Simulation summary

* uranium oxide telluride (UOTe) (P4/nmm, No. 129), neutral U vacancy (V_U), calculated in a cell of 24 atoms: r2SCAN meta-GGA (remark: doubtful: the cells may be in different spin or electronic states, so their differences needn't come from the stated change) average DOS within approximately ±0.4 eV of the Fermi level 0.738 states/eV per atom
* Hf5NbRu4 (P4/mmm), (101) surface, 12.6 Å film: HSE06 hybrid DFT average DOS within approximately ±0.2 eV of the Fermi level 0.334 states/eV per atom
* Sc4BiTeS2 (Pmmm, No. 47): r2SCAN meta-GGA average distance from Te to its 6 nearest neighbors 2.812 Å
* VGe (P213): WC average DOS within approximately ±0.2 eV of the Fermi level 0.540 states/eV per atom
* niobium triselenide (NbSe3) (P21/m, No. 11): HSE06+D3(BJ) computed band-gap energy 0.00 eV
* B5PAs2Sb2(0 1 0) surface (Imm2, No. 44), slab thickness = 6.9 Å: HISS computed band-gap energy 1.16 eV
* RbNbCl6 (R-3): DFT-LDA formation energy -1.87 eV atom⁻¹
* WPd6Zn (P4/mmm), neutral Pd-on-Zn antisite, 32-atom cell: BLYP average DOS within approximately ±0.4 eV of the Fermi level 0.542 states/eV per atom
* MgBe2S3(0 1 0) surface (Cc, No. 9), slab thickness = 16.4 Å: LAK computed band-gap energy 4.12 eV
* TiCuGa (P-62m, No. 189): HSE06 hybrid DFT average DOS within approximately ±0.4 eV of the Fermi level 0.338 states/eV per atom
* Sb3Se4 (R-3m, No. 166), neutral Se vacancy (V_Se) (3-fold site), calculated in a cell of 49 atoms: TM average DOS within approximately ±0.4 eV of the Fermi level 0.355 states/eV per atom
* TiSnPtSe6 (P312, No. 149), 2D sheet, 2-layer-thick film: rVV10 E_vac − E_CBM 5.46 eV
* Ca3Mg7Ag4 (C2/m, No. 12), Zn substitutional on Mg (Zn_Mg) (site 4 of 4), substitution level 1/21: r2SCAN meta-GGA length of lattice vector a 16.54 Å, lattice parameter b 4.560 Å, c-axis length 10.64 Å, mean dopant-site bond length (CN = 3) 2.747 Å, change in average atomic volume -1.306 %
* Ta3Nb5P8 (P1, No. 1), Si substitutional on P (Si_P) (site 1 of 5), substitution level 1/16: PET-OMAD-S (machine-learned potential) substitutional energy 1.42 eV
* Cs2ThH2S4(1 1 0) surface (P-1, No. 2), slab thickness = 6.5 Å: HSE06 hybrid DFT surface energy γ 0.29 J/m^2
* Sr2Rh4Ga3Sn (P-4m2, No. 115), neutral Sn-on-Ga antisite (Sn_Ga) (5-fold site), calculated in a cell of 30 atoms: HSE06 hybrid DFT average DOS within approximately ±0.4 eV of the Fermi level 0.364 states/eV per atom